Calculations on AlNiNd (101) (Pnma, orthorhombic) with RPBE (remark: on (101), next to Al, Nd and Ni) yield a RPBE activation energy for N₂ dissociation from the gas phase of 0.34 eV, a RPBE energy barrier for N₂ dissociation from the molecularly adsorbed state of 1.03 eV and an E_TS for N₂ dissociation in RPBE of 0.34 eV. Calculations on Ag₂Eu₂Ca (010) (Cmmm, orthorhombic) with RPBE (remark: on the Ca side of (010), with the saddle 0.54 eV below the gas) yield a RPBE activation energy for N₂ dissociation from the gas phase of 0.00 eV. With RPBE, we obtain for IrOs (102) (P4/nmm, tetragonal) (remark: on (102), next to Os) a RPBE activation energy for N₂ dissociation from the gas phase of 1.57 eV, a RPBE energy barrier for N₂ dissociation from the molecularly adsorbed state of 1.90 eV and an E_TS for N₂ dissociation in RPBE of 1.57 eV. Calculations on Mn₂P (210) (Pnma, orthorhombic) with RPBE (remark: on (210), next to Mn) yield a RPBE activation energy for N₂ dissociation from the gas phase of 1.12 eV, a RPBE energy barrier for N₂ dissociation from the molecularly adsorbed state of 1.70 eV, an E_TS for N₂ dissociation in RPBE of 1.12 eV and a RPBE dissociative adsorption energy of N₂ (adjacent fragments) of 0.42 eV.